Sn(NMe2)4 adsorbed on bare Co(0001), coverage 0.68 per nm², reacted: split into SnC6H18N3 (on Co) and C2H6N (on Co), 1 Sn-N bond opened
functional: vdW-DF2
remark: the same calculation in r2SCAN+rVV10 missed its lab check; other products may be lower
reactive adsorption energy from the gas (negative if exothermic): -2.45 eV

SiH₂Cl₂(a) → SiH₂Cl(a) + Cl(a) step on the C49-TiSi₂(021) slab terminated by Si (bulk cell with a < c < b)
functional: RPBE//rev-vdW-DF2
remark: DFT didn't follow the whole path
Ea,app (from the gas-phase reactant): 0.99 eV

Al(CH₃)₂* on Al/Ni-terminated NiAl(110) precovered with 8.5 CO/nm², 0.94 nm² cell
functional: rev-vdW-DF2
max. Al-C bond length (adsorbate): 1.95 Å
C–H bond length in the adsorbate: 1.10 Å

the reaction MoCl5* + Al* → MoCl4* + AlCl* on Mo(321)
functional: harmonic transition-state theory on r2SCAN+rVV10//rev-vdW-DF2
remark: the same calculation in rev-vdW-DF2 missed its lab check on barriers; the barrier may be far too high, as the path may not begin at the reactant's lowest pose
log10 of the forward rate constant in s⁻¹ at 200 °C, per site at unit coverages: 2.5
log10 of the forward rate constant in s⁻¹ at 300 °C, per site at unit coverages: 4.3
log10 of the forward rate constant in s⁻¹ at 400 °C, per site at unit coverages: 5.6
log10(k_rev/s⁻¹) at 300 °C, per site at unit coverages: -3.2

isolated molybdenum adatom on the (111) surface of copper subjected to 1.5% tensile biaxial strain
functional: transition-state theory on PBEsol with r2SCAN+rVV10's prefactor
remark: not checked against measurements; only a scale, as the barrier is under 3 kT
adatom hop rate per path along the easy diffusion direction at 25 °C: 5.5e+11 s⁻¹
adatom hop rate per path along the easy diffusion direction at 100 °C: 6.4e+11 s⁻¹
adatom hop rate per path along the easy diffusion direction at 250 °C: 7.8e+11 s⁻¹
adatom hop rate per path along the easy diffusion direction at 400 °C: 8.6e+11 s⁻¹

cation-deficient wurtzite Al₀.₆₇Sc₀.₃₃N with 2.08% of cation sites vacant to compensate O on 6.25% of anion sites, stress-free, one quasi-random Al31Sc16N45O3 cell, uniform polarization reversal through the layered hexagonal structure
functional: DFT-PBEsol
remark: the same calculation in r2SCAN+rVV10 missed its lab check; real films switch at far lower fields
intrinsic switching field from the maximum slope of the energy path, forward: 9.7 MV/cm
backward-switching intrinsic Ec, from the steepest gradient of the energy–polarization path: 9.5 MV/cm

non-crystalline In–Ga–Zn oxide with [In]:[Ga]:[Zn] = 4:2:3, In atom (bonded to 6 O at 2.13 to 2.41 Å), defect-free, quenched sample 6
functional: DFT-r2SCAN
remark: such values missed their lab check, which had only other elements; a learned potential made the glass
¹¹⁵In NQCC (C_Q): 160 MHz
quadrupolar asymmetry parameter ηQ: 0.76

amorphous Na₂Si₂O₅ network, reaction Si-O + H2O → Si-OH + H-O of one molecule with one Si-O bond, at one 1.56 Å bond picked as typical, with the attacked Si bonded to 4 O, and the leaving O to 1 Si and 3 Na at angles of 112°, 113° and 144° to the bond
functional: transition-state theory on r2SCAN+rVV10
remark: not checked against measurements; a learned potential made the glass; other bonds change too; may be several orders of magnitude too high; the search is unsure in glasses with a metal; the attacked bond doesn't fully break; includes a lasting rearrangement of the glass; no tunnelling or back reaction
log₁₀ of the pseudo-first-order rate constant per bond in s⁻¹, in equilibrium with gas at 1 bar and 25 °C: -12.3

SiMe3(NHSiMe3) adsorbed on bare NiSi(010), in the setting Pnma, whose b is the shortest axis, coverage 0.44 per nm², intact
functional: r2SCAN+rVV10
remark: the thin slab distorts; the surface is metastable, as it has a lower form; at best metastable, as a reacted form is lower in r2SCAN+rVV10
substrate deformation energy E_def,sub: 0.18 eV
adsorbate deformation energy: 0.85 eV
interaction energy between the distorted adsorbate and distorted surface: -1.97 eV
E_ads,nl (nonlocal dispersion part of the adsorption energy): -0.77 eV

β-phase Si₃N₄(0001) with mixed surface termination, 6.0 NH₂ plus 6.0 NH per nm², etch step (*N)2(*NH)Si(CF3) + H2O(g) → (*N)2Si(CF3)(OH) + *NH2 (H2O breaking the Si-N back bond (to *NH)), 1.50 nm² cell
functional: ωB97M-V//r2SCAN+rVV10 with a CCSD(T) cluster correction
remark: r2SCAN+rVV10 missed its lab check on barriers
energy barrier from the adsorbed state: 2.40 eV
energy of the transition state relative to the isolated reactants: 1.96 eV
activation energy of the reverse reaction, measured from an intermediate: 0.73 eV

Sn_6 on clean MgO(100), lowest heaped or upright form
functional: r2SCAN+rVV10
shortest Sn-Sn distance in the cluster: 2.86 Å
d_min(O_surf): 2.28 Å
net atomic charge summed over the cluster, Bader method: -0.14 e
sum of the Hirshfeld spin moments of the cluster atoms: 0.0 Bohr magnetons
E_adh, frozen free-cluster reference (positive = bound): 1.39 eV

gaseous HfH2F2, name: difluorodihydridohafnium
functional: binary-encounter-Bethe (BEB) theory on Hartree-Fock orbitals with an ωB97M-V threshold
remark: not checked against measurements; Hartree-Fock's electronic state may differ from DFT's
peak total electron-impact ionisation cross-section: 6.30 Å²
electron impact energy at maximum σ_ion: 92 eV

fluorinated (1̄11) face of monoclinic-phase HfO₂ carrying 18.3 fluorine atoms per square nanometer, O atom (bonded to C; one of 5 alike) of intact adsorbed Mo(CO)6, coverage 0.76 per nm²
functional: r2SCAN+rVV10
remark: the surface is metastable, as it has a lower form; a bond of the surface opens
internuclear distance of the oxygen-carbon bond: 1.14 Å
z − z(top heavy atom of the adsorbate-free surface): 4.4 Å

amorphous form of Ga₂O₃, O atom (bonded to 3 Ga; 2.64 Å from the defect) at an O vacancy holding one H (charge +1; as H on metal; the missing O was bonded to 3 Ga; nearest metals Ga at 1.7 Å, Ga at 2.5 Å, Ga at 2.6 Å, Ga at 3.6 Å and Ga at 3.6 Å)
functional: HSE06 on r2SCAN geometries
remark: such values missed their lab check; a learned potential made the glass; includes a lasting rearrangement of the glass
¹⁷O QCC (C_Q): 6.52 MHz

CoSi₂ (Fm3̄m, no. 225), V_Co defect
functional: RPBE + dilute-defect thermodynamics with r2SCAN vibrations
remark: the same calculation in r2SCAN missed its lab check on diffusion in compounds; the vibrations may not be converged with the k-points
log10 of the equilibrium defect concentration per lattice site at 400 °C in the stoichiometric crystal: -6.5
log₁₀ of the thermal-equilibrium defect concentration per lattice site at 400 °C for an 0.2 at.% Co excess: -10.3
log₁₀ of the thermal-equilibrium defect concentration per lattice site at 400 °C for an 0.2 at.% Si excess: -3.8

gas-phase dissociative electron attachment e⁻ + Co(allyl)(CO) → Co(CO)⁻ + allyl
functional: ωB97M-V//ωB97X-D3(BJ)
remark: not checked against measurements; spin-contaminated
reaction threshold energy from thermochemistry at 0 K: 2.03 eV